First-principles data

At the PBEsol level, Fe5CoSi2 (No. 115) shows a lattice constant a of 3.907 Å, a c lattice constant of 5.527 Å, a crystal density of 7.761 g/cm^3 and an average distance from each atom to its closest neighbor of 2.386 Å.
At the r2SCAN+D3(BJ) level, GeBi6Te10 (No. 166) (biaxially strained by -1.2% in the (0001) plane) shows a lattice constant a of 4.314 Å, a c lattice constant of 106.2 Å, a crystal density of 7.577 g/cm^3, an average distance from each atom to its closest neighbor of 3.057 Å, a smallest first-neighbour distance of bismuth of 3.043 Å and a longest Bi–X distance (X = first-shell neighbor) of 3.257 Å. When unstrained GeBi6Te10 (trigonal, R-3m) is measured, a = 4.359, c = 102.01 Å and the density is 7.769 g/cm³ (calculated from lattice parameters).
According to HSE06, TlHF2 (No. 194) has a lattice constant a of 4.358 Å, a c lattice constant of 9.904 Å, a crystal density of 4.962 g/cm^3 and an average distance from each atom to its closest neighbor of 1.563 Å.
At the r²SCAN level, MnCr2SnO6 (No. 146) shows a lattice constant a of 5.177 Å, a c lattice constant of 13.84 Å, a crystal density of 5.795 g/cm^3 and an average distance from each atom to its closest neighbor of 1.996 Å.